Simulation summary

YBa$_{4}$O$_{5}$ [I4, #79]
functional: SevenNet-0 (machine-learned potential)
volume per atom: 20.7 Å³ per atom

CuAg$_{8}$, (100)-oriented film, ≈9-Å-thick layer, film plane {731} in the underlying cubic frame, outermost Ag exchanged for Pd
functional: DFT-PBEsol
mean nearest-neighbour distance: 2.677 Å
out-of-plane distance between the outermost atoms: 8.210 Å
nearest-neighbor distance between a substituted site and the rest of the film: 2.549 Å